| crystal | space group | case | theory | remark | result |
|---|---|---|---|---|---|
| calcium silver titanium sulfide CaAg₂TiS₄ | I-4 | - | PBEsol | - | total (electronic + ionic) dielectric constant 10.9 |
| ruthenium aluminum chloride RuAlCl₆ | R-3m | - | optB88-vdW | not the ground state | net magnetic moment μ 0.00 μB per atom |
| FeIr₄ intermetallic | R-3m | - | WC | - | net magnetic moment μ 0.50 μB per atom |
| In₄AlP₄Bi | Imm2 | - | PET-OMAD-S (machine-learned potential) | - | bulk modulus 60 GPa |
| Ga₃BP₄ | P-4m2 | - | QSGW | - | calculated band gap 1.71 eV |
| indium zirconium fluoride In₂ZrF₆ | C2/m | +1% uniaxial strain along [100] | r²SCAN | doubtful: the cell may not be fully relaxed | total (electronic + ionic) dielectric constant 22.6 |
| Co5Al4Ge | P4/mmm | - | PBEsol+DMFT | - | maximum dynamically screened moment of a d shell in the paramagnetic state 0.288 μB; maximum instantaneous local moment of a d shell 1.343 μB; mass enhancement m*/m 1.485 |
| tantalum niobium hafnium carbide Ta₃NbHf₂C₆ | P3m1 | - | PBEsol | - | resistivity ρ at 300 K 21.8 uOhm cm |
| Sn2SSe | I41/amd | at 2 GPa | PET-MAD-S 1.6 (machine-learned potential) | - | softest optical mode frequency at q = 0 (negative if unstable) -83.08 1/cm |
| HgSnS2 | P63mc | - | HSE06 | - | calculated minimum vertical band gap 1.669 eV |
| CuAu-ordered GaAlN₂ | P-4m2 | - | PET-OMAD-S (machine-learned potential) | - | V/N 10.9 Å³/atom |
| Cd₅HgS₄Te₂ | R3 | - | HSE06 | - | theoretical density 5.548 g/cc; average nearest-neighbor distance 2.598 angstrom; a-axis length 7.490 angstrom; lattice parameter c 21.18 angstrom; average distance from the Cd site to its 4 nearest neighbors 2.659 angstrom |
| LaAuZn₂Sn intermetallic | I4mm | - | r2SCAN+SOC | - | calculated band gap 0.00 eV |
| strontium lead phosphide SrPbP | P4/nmm | at 4.5 GPa | PBEsol | without LO-TO splitting | highest optical phonon frequency at Γ 341 1/cm |
| Re₃Ga intermetallic | Fm-3m | on the lattice of Mn3Ga | r²SCAN | doubtful | Fermi-surface average of vF 3.580 10⁵ m/s |
| Nb₃CuAg intermetallic | I4mm | - | r²SCAN | - | calculated band gap 0.00 eV |